Calculated properties

According to r2SCAN meta-GGA, polar orthorhombic Hf₀.₅Zr₀.₅O₂ (No. 29) with 3.12% of the anions replaced by N and 1.56% of the O sites vacant to balance charge ((001) film, in-plane biaxial strain -2%, a single quasi-random Hf₁₆Zr₁₆O₆₁N₂ configuration) (remark: not checked against measurements) has a lattice constant a of 5.157 angstrom, a b-axis length of 4.952 angstrom and a c-axis lattice parameter of 5.162 angstrom.
According to r2SCAN ΔSCF on r2SCAN+rVV10 geometries, a C atom (in a molecule with no bond to the surface; bonded to 3 H and O; one of 3 alike) of intact adsorbed Si(nPr)(OMe)3 on (0001) face of beta-Si₃N₄ bearing 6.0 NH₂ and 6.0 NH species per square nanometre (coverage 0.67 × 10¹⁴ cm⁻²) (remark: not checked against measurements) has a core-level C 1s binding-energy shift (relative to C bonded to 3 H and O in gaseous Si(nPr)(OMe)3, a mean over 3 such atoms) of -0.75 eV, an initial-state part of the C 1s shift (relative to C bonded to 3 H and O in gaseous Si(nPr)(OMe)3, a mean over 3 such atoms) of 0.18 eV and a final-state (screening) part of the C 1s shift (relative to C bonded to 3 H and O in gaseous Si(nPr)(OMe)3, a mean over 3 such atoms) of -0.93 eV.
At the DFT (PBEsol) level, Zn impurity at the fcc Cu Σ9[11̄0](111)/(1̄1̄5) asymmetric tilt grain boundary (one solute per 1.00 nm² of boundary area) (remark: only its sign in r2SCAN was checked against measurements) shows a Rice-Wang change in cleavage work per impurity atom (negative when embrittling), impurity at its minimum-energy site on either cleaved surface of -0.18 eV.
According to RPBE//rev-vdW-DF2, the reaction 18/5 CuAl(s) + Al(C2H5)3(g) → 2/5 Cu9Al4(s) + 3/4 Al4C3(s) + 15/4 CH4(g) (remark: this method missed its lab check, putting depositions too far uphill) has a ΔE_rxn (electronic) of -2.06 eV, a ΔrG at 200 °C, pi = 1 bar for every gas of -3.58 eV, a ΔrG at 300 °C, pi = 1 bar for every gas of -3.85 eV and a ΔrG at 400 °C, pi = 1 bar for every gas of -4.11 eV.
At the HSE06 hybrid DFT level, an As dangling bond (backed by one Al, one Ga and one In) with S in place of the As near the interface of Al2O3 on As-terminated In0.5Ga0.5As(001) (in the In₀.₅Ga₀.₅As, 1.1 Å away from interface 1 with Al₂O₃, top (001) face, arsenic termination) (remark: one site in one model; not checked against measurements) shows a passivation reaction energy (negative if exothermic) exchanging atoms with orthorhombic S8 and grey As (Fermi level at mid-gap of In0.5Ga0.5As) of -1.24 eV.
At the rev-vdW-DF2 level, the Langmuir–Hinshelwood step NH* + O* → OH* + N* on Si/Ti-terminated Ti₅Si₃(0001) (remark: the program warned about an electronic state; a much lower path may exist) shows a TS N···H distance (bond cleavage) of 1.41 angstrom, a dTS(H-O), forming bond of 1.16 angstrom, an imaginary frequency of the transition state (magnitude, rigid slab) of 1079 cm^-1, a net QTAIM charge on the adsorbate in the transition state of -2.50 e and a ZPVE correction to the forward barrier height of -0.10 eV.
According to r2SCAN-D4/SMD//B3LYP-D4, Si–O bond cleavage in SiF₃-OSiH₃ (a cluster model of SiO₂) by H₃PO₄ in aqueous solution (microsolvated by 4 extra waters, 1 mol/L etchant, associative route) (remark: this method missed its lab check; in ωB97M-V/SMD it lies below a neighboring minimum, so is no barrier from that side) has a free energy of the third activated complex (H transfer) relative to the sum of the individual reactant free energies at 25 °C of 4.6 kJ/mol.
At the RPBE//rev-vdW-DF2 level, the reaction C2H4* → 2 CH2* on Si-terminated PtSi(011) (axes b < a < c) precovered with 15.8 Si per nm² (surface cell area 1.58 nm²) (remark: not checked against measurements; the surface itself rearranges; the layer rearranges into a higher form than its reference, and a lower one may exist; the search may have missed a lower arrangement of the layer) shows a reaction energy with each species adsorbed separately of 0.19 eV.
According to LAK ΔSCF on r2SCAN geometries, an In atom (with a share of the trapped electrons; neighbours O at 2.11, 2.13, 2.16 and 2.40 Å; nearest metal In at 2.86 Å; 1.75 Å from the defect) at an O vacancy with one H 3.2 Å away (charge -1; as H on metal; the missing O was bonded to 4 In; the metals nearest to the vacant site are In at 1.8 Å, In at 1.8 Å, In at 2.4 Å, In at 3.8 Å and In at 3.8 Å) in a-InGaO (In:Ga = 3:1) (remark: not checked against measurements; a learned potential made the glass; metals trap two of the electrons, and in HSE06 such forms are almost never as stable as charge +1; without the cell's charged background, about 0.2 eV higher per unit of positive charge) has an In 3d BE shift vs. mean In BE of the defect-free film of -0.76 eV.
According to G0W0@ωB97X-D3(BJ)//ωB97X-D3(BJ), gaseous SeH(tBu) (name: (tert-butyl)hydridoselenium) (remark: not checked against measurements) has a binding energy of occupied level 10, counted from the highest, with levels of like energy grouped of 22.2 eV, a binding energy of occupied level 11, counted from the highest, with levels of like energy grouped of 22.3 eV, a binding energy of occupied level 12, counted from the highest, with levels of like energy grouped of 22.6 eV and a binding energy of occupied level 13, counted from the highest, with levels of like energy grouped of 25.9 eV.
According to LAK on r2SCAN geometries, an O atom (bonded to 4 Zn at 1.94 to 2.16 Å) in a-GaZnO (Ga:Zn = 1:5) (melt-quench model no. 3, without defects) (remark: such values missed their lab check; a learned potential made the glass) has a ¹⁷O quadrupolar coupling constant C_Q of 1.84 MHz.
At the RPBE+D4 level, diffusion of the pair of substitutional S and a vacancy on Ni sites in bulk NiAl (remark: the same calculation in r2SCAN missed its lab check) shows an E_mig of 2.76 eV.